Computed values

At the hybrid DFT (HSE06) level, a (1 0 0) slab of orthorhombic Ca2Al3 (Fdd2) (5.1 Å thick film) shows a work function of 2.71 eV. At the DFT (PBEsol) level, tetragonal Rh2NiAl3 (P4/mmm) shows a volume of 12.7 Å³ per atom.